We ran DFT-LDA on the (100) facet of SnSi₂ (tin silicide) (I4̄m2) (slab thickness 6.1 Å, H-passivated) and found that its conduction band minimum below the vacuum level is 3.8 eV.

We ran WC on an I-on-Se substitution (site 1 of 3) in a sheet of antimony triselenide (5.56% I doping) (remark: doubtful) and found that its conduction band minimum below the vacuum level is 4.3 eV.

We ran r²SCAN on the (001) facet of orthorhombic barium iodide (Pnma) (film thickness 5.3 Å) and found that its conduction band minimum below the vacuum level is 2.4 eV.

When an isolated sheet of ordered Sn₀.₂₅Ge₀.₇₅S₁.₂₅Se₀.₇₅ is calculated with rSCAN (remark: doubtful), the conduction band minimum below the vacuum level is 5.6 eV.

When the (112̄0) facet of ordered Cd₀.₅Hg₀.₅Te (P3m1) (film thickness 9.2 Å) is calculated with HSEsol, the conduction band minimum below the vacuum level is 4.0 eV.

When a sheet of WMoSeSTe2 is calculated with GGA-PBE (remark: doubtful), the conduction band minimum below the vacuum level is 4.4 eV.

We ran GGA-PBEsol on the (111) surface of antifluorite Mg2Sn (Fm-3m) (3.9 Å film) and found that its conduction band minimum below the vacuum level is 3.3 eV.

We ran RPBE on the (112̄0) facet of GaAlNP (P3m1) (film thickness 6.9 Å) and found that its conduction band minimum below the vacuum level is 3.5 eV.

We ran HSE06@PBE on the (001) facet of zinc tungstate (P2/c) (film thickness 12.3 Å) and found that its conduction band minimum below the vacuum level is 4.4 eV.

We ran optB88-vdW on the (110) facet of rocksalt scandium nitride (film thickness 9.6 Å) and found that its conduction band minimum below the vacuum level is 3.2 eV.

We ran GGA-PBE on a (11-20) film of BaSrO2 (about 8 Å thick ({110} on the underlying cubic axes), with Ca for the outermost Ba) and found that its conduction band minimum below the vacuum level is 1.5 eV.

When an isolated sheet of HfSeTe (P3m1) (2L) is calculated with r2SCAN+D3(BJ), the conduction band minimum below the vacuum level is 4.8 eV.

When the (100) facet of Cd₂ZnS₃ (cadmium zinc sulfide) (C2) (film thickness 12.0 Å) is calculated with r²SCAN, the conduction band minimum below the vacuum level is 4.1 eV.

When the (112̄0) facet of ordered InP₀.₅Sb₀.₅ (P3m1) (film thickness 6.7 Å) is calculated with GGA-PBE, the conduction band minimum below the vacuum level is 4.3 eV.

We ran GGA-PBEsol on the (101̄0) facet of wurtzite indium phosphide (film thickness 14.4 Å) and found that its conduction band minimum below the vacuum level is 4.2 eV. Measurements on InP (zinc blende, F-43m) find an electron affinity of 4.38 eV (300 K).

When the (110) facet of PbSn₄Se₅ (lead tin selenide) (I4/mmm) (film thickness 6.0 Å) is calculated with DFT-LDA, the conduction band minimum below the vacuum level is 3.7 eV.